gas-phase reaction HfCpCl3 + cyclo[NHSiH2NHSiH2] → Hf(NHSiH2NHSiH2(cyclo[CHCHCHCHCH]))Cl3, second reactant: a molecular model of a silazane ring of two Si; surface modeled: silicon nitride | ωB97X-D3(BJ) (remark: another of the model's groups binds in the highest saddle, which may lie too low; a structure keeps a stray imaginary mode) | entropy of activation at 298 K and 1 bar (singlet pathway, from separated reactants): -209.2 J/(mol K) | zero-point energy of the singlet transition state relative to the separated reactants: 7.3 kJ mol⁻¹
homogeneous gas-phase protolytic reaction between AlCl3 and HCOOH producing Al(HCOO)Cl2 and HCl | ωB97X-D3(BJ) | entropy of activation at 298 K and 1 bar (singlet pathway, from separated reactants): -154.5 J/(mol K) | zero-point energy of the singlet transition state relative to the separated reactants: -5.3 kJ mol⁻¹
gas-phase reaction HfCpCl3 + cyclo[OSiH2OSiH2OSiH2OSiH2] → Hf(OSiH2OSiH2OSiH2OSiH2(cyclo[CHCHCHCHCH]))Cl3, second reactant: a molecular model of a siloxane ring of four Si; surface modeled: silica | ωB97X-D3(BJ) (remark: another of the model's groups binds in the highest saddle, which may lie too low) | entropy of activation at 298 K and 1 bar (singlet pathway, from separated reactants): -238.5 J/(mol K) | zero-point energy of the singlet transition state relative to the separated reactants: 3.1 kJ mol⁻¹
homogeneous gas-phase protolytic reaction between TaBr5 and HCl producing TaBr4Cl and HBr | ωB97X-D3(BJ) | entropy of activation at 298 K and 1 bar (singlet pathway, from separated reactants): -143.0 J/(mol K) | zero-point energy of the singlet transition state relative to the separated reactants: -3.5 kJ mol⁻¹
the gas-phase reaction H2O + cyclo[OSiH2OSiH2OSiH2] → HOSiH2OSiH2OSiH2OH, second reactant: a molecular model of a siloxane ring of three Si; surface modeled: silica | ωB97X-D3(BJ) | entropy of activation at 298 K and 1 bar (singlet pathway, from separated reactants): -136.3 J/(mol K) | zero-point energy of the singlet transition state relative to the separated reactants: 1.1 kJ mol⁻¹
gas-phase abstraction from WF5 by atomic hydrogen to form WF4 and HF | ωB97X-D3(BJ) (remark: spin-contaminated) | entropy of activation at 298 K and 1 bar (singlet pathway, from separated reactants): -114.7 J/(mol K) | zero-point energy of the singlet transition state relative to the separated reactants: 6.8 kJ mol⁻¹
gas-phase abstraction from SiH4 by atomic hydrogen to form SiH3 and H2 | ωB97X-D3(BJ) | Δ‡S at 298 K and 1 bar (doublet PES, referenced to separated reactants): -77.2 J/(mol K) | zero-point energy of the doublet transition state relative to the separated reactants: -3.2 kJ mol⁻¹
metathesis reaction Nb(CH3)3Cl2 + AlH3 → NbH(CH3)2Cl2 + AlH2(CH3) in the gas phase | ωB97X-D3(BJ) | entropy of activation at 298 K and 1 bar (singlet pathway, from separated reactants): -165.9 J/(mol K) | zero-point energy of the singlet transition state relative to the separated reactants: 17.8 kJ mol⁻¹